We ran HSE06 ΔSCF on r2SCAN geometries on the complex formed by a substitutional phosphorus atom and a substitutional gallium atom (P(Ge)–Ga(Ge)) in Ge (at the measured lattice, charge 0, atom: Ge with 1 P at 2.40 Å and 3 Ge at 2.46 to 2.47 Å, 2.4 Å from the defect) (remark: such values missed their lab check; one k-point can split like atoms by about 0.3 eV) and found that its core-level Ge 2p binding-energy shift (relative to the perfect crystal) is 0.39 eV. When a Ge atom (bonded to 3 Ge at 2.51 to 2.61 Å; 0.0 Å from the defect's centre; 0.2 Å into the Ge from the interface) at a Ge dangling bond (backed by three Ge) (charge -1; 0.2 Å into the Ge from the interface) in a stack of HfO2 layer on the (001) surface of germanium is calculated with r2SCAN ΔSCF on HSE06 geometries (remark: atoms' shifts narrowly missed their lab check; one small model of the interface), the core-level Ge 2p binding-energy shift (relative to the same atom without the defect) is -0.92 eV. We ran r2SCAN ΔSCF on HSE06 geometries on a Ge atom (bonded to 1 Si at 2.42 Å and 2 Ge at 2.48 to 2.49 Å; 2.0 Å from the defect's centre; 6.1 Å into the Si0.5Ge0.5 from the interface) at a Si vacancy (charge -2; 4.9 Å into the Si0.5Ge0.5 from the interface) in a stack of pseudomorphic Si0.5Ge0.5 on Si(001) (remark: atoms' shifts narrowly missed their lab check; one small model of the interface) and found that its core-level Ge 2p binding-energy shift (relative to the mean line inside the Si0.5Ge0.5 without the defect) is -1.12 eV. We ran HSE06 ΔSCF on r2SCAN geometries on the complex formed by a germanium-on-lanthanum substitution and a germanium-on-lanthanum substitution (Ge(La)–Ge(La)) in hexagonal La2O3 (charge -2, on the O site with 4 La at 2.37 to 2.45 Å, atom: Ge with 3 O at 1.83 to 2.10 Å, part of the defect) (remark: such values missed their lab check) and found that its core-level Ge 2p binding-energy shift (relative to Ge on La's site at charge +1) is -1.55 eV. When a Ge atom (bonded to 1 Si at 2.50 Å and 2 Ge at 2.54 to 2.56 Å; 0.0 Å from the defect's centre; 0.1 Å into the Si0.25Ge0.75 from the interface) at a Ge dangling bond (backed by two Ge and one Si) (charge -1; 0.1 Å into the Si0.25Ge0.75 from the interface) in a stack of SiO2 on fully relaxed (001) Si0.25Ge0.75 is calculated with HSE06 ΔSCF (remark: atoms' shifts narrowly missed their lab check; one small model of the interface; the alloy is an ordered stand-in), the core-level Ge 2p binding-energy shift (relative to the same atom without the defect) is -1.38 eV. We ran r2SCAN ΔSCF on HSE06 geometries on a Ge atom (bonded to 3 Ge at 2.48 to 2.50 Å; 0.0 Å from the defect's centre; 0.5 Å into the Ge from the interface) at a Ge dangling bond (backed by three Ge) (charge -1; 0.5 Å into the Ge from the interface) in a stack of GeO2 on Ge(110) (remark: atoms' shifts narrowly missed their lab check; one small model of the interface) and found that its core-level Ge 2p binding-energy shift (relative to the mean line inside the Ge without the defect) is -1.11 eV. We ran HSE06 ΔSCF on r2SCAN geometries on an oxygen divacancy (Vac(O)–Vac(O)) in hexagonal GeO2 (charge +2, atom: Ge with 2 O at 1.80 to 1.83 Å, 1.3 Å from the defect) (remark: such values missed their lab check; an unsure alignment) and found that its core-level Ge 2p binding-energy shift (relative to the perfect crystal) is 0.06 eV. We ran HSE06 ΔSCF on r2SCAN geometries on the complex formed by a titanium-on-silicon substitution and a germanium-on-silicon substitution (Ti(Si)–Ge(Si)) in β-N4Si3 (charge 0, atom: Ge with 4 N at 1.82 to 1.83 Å, part of the defect) (remark: such values missed their lab check) and found that its core-level Ge 2p binding-energy shift (relative to Ge on Si's site at charge 0) is -0.05 eV. When the complex formed by a hafnium-on-yttrium substitution and a germanium-on-yttrium substitution (Hf(Y)–Ge(Y)) in cubic O3Y2 (charge 0, on the Y site with 6 O at 2.28 Å and the Y site with 6 O at 2.25 to 2.33 Å, atom: Ge with 3 O at 2.00 to 2.05 Å, part of the defect) is calculated with PBEsol ΔSCF on r2SCAN geometries (remark: such values missed their lab check), the core-level Ge 2p binding-energy shift (relative to Ge on Y's site at charge +1) is -1.43 eV. When the complex formed by a lanthanum-on-aluminum substitution and a germanium-on-aluminum substitution (La(Al)–Ge(Al)) in alpha-Al2O3 (charge -1, atom: Ge with 6 O at 2.04 to 2.32 Å, part of the defect) is calculated with PBEsol ΔSCF on r2SCAN geometries (remark: such values missed their lab check), the core-level Ge 2p binding-energy shift (relative to Ge on Al's site at charge +1) is -2.82 eV. When the complex formed by a germanium-on-silicon substitution and a fluorine-on-carbon substitution (Ge(Si)–F(C)) in 4H-CSi (4H polytype, charge +3, on the C site with 4 Si at 1.88 to 1.90 Å and the Si site with 4 C at 1.89 to 1.90 Å, atom: Ge with 3 C at 1.89 Å and 1 F at 2.36 Å, part of the defect) is calculated with HSE06 ΔSCF on r2SCAN geometries (remark: such values missed their lab check), the core-level Ge 2p binding-energy shift (relative to Ge on Si's site at charge 0) is 2.15 eV.